First-principles data

cuprite (cuprous oxide), Zn–N defect pair (Zn_Cu–N_O); hybrid DFT (HSE06); M_tot (q = 0) 0 Bohr magnetons
spinel magnesium ferrite, (110) surface plane, terminated by half a layer of O over half a layer of Fe, half a layer of O and MgFeO₂; r2SCAN+U; Δz of surface O (positive away from the slab center) -0.07 angstrom
Sr₃Ga₃SbSi₂O₁₄ (P321, #150), Sn dopant on a Ga site (Sn_Ga); r2SCAN with HSE06 band edges; number of singly occupied orbitals in the +1 charge state 0.00; number of singly occupied orbitals in the 0 charge state 1; number of singly occupied orbitals in the -1 charge state 0.00
hafnium oxide (HfO₂) (Pca2₁, #29), Sc–La defect pair (Sc_Hf–La_Hf); hybrid DFT (HSE06) (remark: the host may rearrange around La_Hf–Sc_Hf(+1)); M_tot (q = +1) 1 Bohr magnetons
AgCuCdSiTe₄ (I4̄, #82), In dopant on a Cd site (In_Cd); hybrid DFT (HSE06); (0/+) thermodynamic transition level above the valence band edge 1.03 eV; (0/+) thermodynamic transition level below the conduction band edge 0.14 eV; (-/0) thermodynamic transition level above the valence band edge 1.16 eV; (-/0) thermodynamic transition level below the conduction band edge 0.01 eV
ordered Hf₀.₅Zr₀.₅O₂ (Pc, #7), Ta–Sr defect pair (Ta_Hf–Sr_Hf), an ordered alloy; DFT (r2SCAN); metastable (-/0) thermodynamic transition level above the valence band edge 0.26 eV; metastable (4-/3-) thermodynamic transition level above the valence band edge 4.67 eV
La₃MgAlS₇ (P6₃, #173), Pr dopant on a La site (Pr_La), in the growth that favours it most; r2SCAN with HSE06 band edges; defect formation energy with E_F halfway between the VBM and CBM 0.00 eV
Na₂AgAs (Cmcm, #63), (100) surface plane, terminated by Na over AgAs; DFT (r2SCAN); Δz of surface Na (positive away from the slab center) -0.21 angstrom
tetragonal tin monoxide, Sn self-interstitial (Snᵢ), in the growth that favours it most; r2SCAN+rVV10 with HSE06 band edges (remark: further charges may be stable); defect formation energy with E_F halfway between the VBM and CBM 4.36 eV
MnPd₄ (I4/m, #87), (121) surface plane, terminated by MnPd₄ over MnPd₄; DFT (r2SCAN); sphere-integrated magnetic moment of the topmost manganese atoms 4.30 Bohr magnetons
ZrTaC₂ (R3̄m, #166), (101̄1) surface plane, terminated by half a layer of Zr over C; DFT (r2SCAN); Δz of surface Zr (positive away from the slab center) -0.09 angstrom
α-alumina (R3̄c, #167), Ti–C defect pair (Ti_Al–C_Al); PBE0 (remark: C_Al–Ti_Al(-1) has rearranged away from the named sites); pairing energy for C_Al⁻ + Ti_Al⁰ -> (C_Al-Ti_Al)⁻ (isolated defects minus complex) 1.25 eV
La₄MnOS₆ (P6₃mc, #186), (112̄0) surface plane, terminated by S over LaS and La₂MnOS₂; DFT (r2SCAN); surface formation energy 0.75 J/m^2
K₂AuSb (Cmcm, #63), (310) surface plane, terminated by half a layer of K over Sb, half a layer of K and 2 Au; r2SCAN+rVV10; surface formation energy 0.38 J/m^2
antifluorite beryllium carbide, vanadium dopant on a Be site, in the growth that favours it most; r2SCAN with HSE06 band edges; energy of formation for net charge +3 with the electron chemical potential at the VBM 2.38 eV; energy of formation for net charge +2 with the electron chemical potential at the VBM 2.67 eV; energy of formation for net charge +1 with the electron chemical potential at the VBM 3.24 eV; energy of formation for net charge 0 with the electron chemical potential at the VBM 4.87 eV; energy of formation for net charge -1 with the electron chemical potential at the VBM 6.95 eV; energy of formation for net charge -2 with the electron chemical potential at the VBM 9.39 eV
cesium tin(IV) iodide (Cs₂SnI₆) (Fm3̄m, #225), (331) surface plane, terminated by CsI₃ over Sn; r2SCAN+rVV10; surface formation energy 0.29 J/m^2